DFT results

O substituted for the threefold N of a dangling bond backed by two Ga and one Al, near the interface of Si3N4 with the polar faces of Al0.25Ga0.75N, d = 1.1 Å into Al0.25Ga0.75N, interface 2: N-polar Al0.25Ga0.75N(000-1)/Si3N4
functional: HSE06
remark: one site in one model; not checked against measurements
passivation reaction energy (negative if exothermic) exchanging atoms with O2 molecules and N2 molecules at a Fermi level at mid-gap of Al0.25Ga0.75N: -4.21 eV